First-principles data

ωB97M-V/C-PCM//B3LYP-D4 predicts that hydrolysis of the Si–Ge bond in the SiGe cluster model SiHF<sub>2</sub>-GeH<sub>3</sub> by H2O in aqueous solution (neat H₂O, 3 added explicit H₂O, associative route other than the lowest-lying one located) (remark: this method missed its lab check; ωB97M-V's barriers for Ge and SiGe are far above those from measured etch rates) has a largest free energy barrier at 25 °C measured from the reactants or any preceding minimum of 76.4 kJ mol⁻¹.

ωB97M-V/C-PCM//B3LYP-D4 gives the aqueous reaction in which NH<sub>3</sub> breaks the Ge-Ge bond of the Ge model cluster GeH<sub>2</sub>(GeH<sub>3</sub>)-GeH<sub>3</sub> (3 added explicit waters, c(etchant) = 1 mol/L, direct no-adduct path instead of the lowest path located) (remark: this method missed its lab check; rough, as a constrained structure stands in for a saddle; ωB97M-V's barriers for Ge and SiGe are far above those from measured etch rates) a largest free energy barrier at 25 °C measured from the reactants or any preceding minimum of 184.4 kJ mol⁻¹.

ωB97M-V/SMD//B3LYP-D4 gives the oxidation of the Ge–Si bond in GeH<sub>2</sub>(SiH<sub>3</sub>)-SiH<sub>3</sub> (a cluster model of SiGe) by aqueous H<sub>2</sub>O<sub>2</sub> in the presence of HCl (1 mol dm⁻³ preassociated etchant, 3 further water molecules treated explicitly, oxidation in one elementary step) (remark: this method missed its lab check; ωB97M-V's barriers for Ge and SiGe are far above those from measured etch rates) a largest free energy barrier at 25 °C measured from the reactants or any preceding minimum of 140.6 kJ mol⁻¹ and a common logarithm of the transition-state theory (TST) rate per bond per second with 1 molar pre-associated etchant at 25 °C of -11.8.

ωB97M-V/SMD//B3LYP-D4 gives the aqueous cleavage of the Si-N bond of Si(NH2)2F-NHSiH3 (a cluster model of silicon nitride) by H2O2 (keeping its O-O bond) (microsolvated by 3 extra waters, 1 mol/L etchant, associative route) (remark: this method missed its lab check; probably overstates the barrier, as another protonated group would leave first; ωB97M-V's Si-N barriers are far below those from measured etch rates) a largest free energy barrier at 25 °C measured from the reactants or any preceding minimum of 52.7 kJ mol⁻¹ and a log₁₀(k<sub>TST</sub>/s⁻¹) per bond (25 °C, [etchant] = 1 M) of 3.6.

LC-ωPBE-D3(BJ)/SMD//B3LYP-D4 predicts that the aqueous oxidation of the Si-H bond of Si(SiH3)(NH2)(OH)-H (a cluster model of silicon with nitrogen) by HO2⁻ (with 3 more explicit water molecules and 1 mol dm⁻³ etchant, oxidation in more than one step, not the most favourable route found) (remark: this method missed its lab check; rough, as a constrained structure stands in for a saddle) has a largest free energy barrier at 25 °C measured from the reactants or any preceding minimum of 83.0 kJ mol⁻¹.

PBE0-D3(BJ)/SMD//B3LYP-D4 gives Si–O bond scission in Si(OH)<sub>3</sub>-OSi(OH)<sub>3</sub>, a molecular model of SiO<sub>2</sub>, via acidic hydrolysis with H<sub>3</sub>O⁺ in water (4 additional explicit waters, etchant concentration 1 mol/L, associative mechanism, alternative to the lowest-energy path located) (remark: this method missed its lab check; probably too high, as the hydronium must stay beside the bond) a largest free energy barrier at 25 °C measured from the reactants or any preceding minimum of 82.7 kJ mol⁻¹.

ωB97M-V/C-PCM//B3LYP-D4 gives the aqueous cleavage of the Ga-O bond of Ga(OH)2(H2O)-OZn(OH)(H2O)2 (a cluster model of an oxide of In, Ga, Zn or Sn, such as IGZO or ITO) by OH⁻ (extra explicit H2O: 3, etchant: 1 mol/L, reaction type: hydrolysis) (remark: this method missed its lab check; the metal has fewer neighbors than in many solids, so may react far more easily than its film; the metal may hold too few waters; ωB97M-V's barriers on metals are below measured ones; forms with a further bridge, which can be much lower, were left out) a largest free energy barrier at 25 °C measured from the reactants or any preceding minimum of 39.6 kJ mol⁻¹ and a log₁₀(k<sub>TST</sub>/s⁻¹) per bond (25 °C, [etchant] = 1 M) of 5.8.

ωB97M-V/C-PCM//B3LYP-D4 predicts that the aqueous cleavage of the Si-Si bond of SiH2(OH)-SiH2CH3 (a cluster model of carbon-doped silicon) by HF2⁻ (microsolvated by 3 extra waters, 1 mol/L etchant, associative route) (remark: this method missed its lab check) has a largest free energy barrier at 25 °C measured from the reactants or any preceding minimum of 89.1 kJ mol⁻¹ and a log₁₀(k<sub>TST</sub>/s⁻¹) per bond (25 °C, [etchant] = 1 M) of -2.8.